Compound & Symmetry & System & Functional & Remark & Result \\
\hline
α-Al2O3 & R-3c & interstitial Pt, charge -1, spin 1/2, about C1 symmetry, nucleus: Al with 4 O at 1.77 to 2.00 Å, 2.29 Å from the atom with the most spin & DD-PBE0 on HSE06 geometries & this charge is never the stable one & ²⁷Al nuclear quadrupole coupling constant (NQCC) -11.8 MHz; spin density integrated over the atom's Voronoi cell 0.052 electrons \\
wurtzite AlN & P63mc & Ga on Al's site next to a vacancy of Al, charge 0, spin 3/2, about Cs symmetry, nucleus: Al with 4 N at 1.86 to 1.89 Å, 3.76 Å from the atom with the most spin, mean of 2 alike & hybrid DFT (HSE06) & - & ²⁷Al nuclear quadrupole coupling constant (NQCC) -2.56 MHz; EFG asymmetry parameter η 0.57; spin density integrated over the atom's Voronoi cell 0.000 electrons; spin-up minus spin-down s occupation in the atom's PAW sphere -0.003 electrons; l = 1 component of the spin population in the atom's PAW sphere -0.004 electrons; d-projected spin magnetization within the atom's PAW sphere 0.004 electrons \\